First-principles data

When a Ga atom (neighbours O at 1.83, 1.90, 1.93 and 2.01 Å; nearest metal Ga at 2.88 Å; 1.76 Å from the defect) at an O vacancy (charge +1; the missing O was bonded to 2 Ga and 1 Zn; nearest metals Ga at 1.7 Å, Ga at 1.8 Å, Zn at 2.1 Å, Zn at 3.1 Å and Ga at 3.3 Å) in gallium zinc oxide (amorphous, 2 Ga per 1 Zn) is calculated with HSE06 on r2SCAN geometries (remark: a learned potential made the glass; this form is never the stable one in HSE06), the Ns↑ − Ns↓ in the atom's PAW sphere is 0.026 electrons, the l = 1 projected spin population in the atom's PAW augmentation sphere is 0.035 electrons and the nd↑ − nd↓ in the atom's PAW sphere is 0.012 electrons.
When the band of the Si-O stretch of OH bonded to Si (mixed with the bend of OH bonded to Si; motion of the slab's own bonds; the 2nd highest in wavenumber of 3 such; one mode per cell) at the reacting site after the step O-H* + SiMe3Cl → O-SiMe3* + HCl on amorphous SiO2 surface carrying 4.1 × 10¹⁴ OH/cm² (1.5 nm² cell) is calculated with rev-vdW-DF2 (remark: such values missed their lab check in r2SCAN+rVV10; one small patch, and a learned potential made the glass; the product may have lower forms), the harmonic frequency is 968 1/cm.
We ran PBEsol on HSE06 geometries on silicon replacing hafnium complexed with titanium replacing hafnium in monoclinic hafnium dioxide (charge +1, spin 1/2, about C1 symmetry, nucleus: Si with 5 O at 1.70 to 1.88 Å, part of the defect, 1.77 Å from the atom with the most spin) (remark: a lower, rearranged state exists) and found that its site spin magnetisation (Voronoi-cell integration) is -0.005 electrons.
When monoclinic (P21/c) HfO2 with Sc on 6.25% of the cation sites and compensating vacancies on 1.56% of the O sites (clamped to the polar phase's (111) plane at 0% biaxial strain, in its own lowest orientation, one quasi-random Hf30Sc2O63 cell) is calculated with DFT (PBEsol) (remark: not checked against measurements; the monoclinic phase is strongly distorted), the film energy relative to the polar orthorhombic phase (Pca2_1) film is 32.8 meV per formula unit.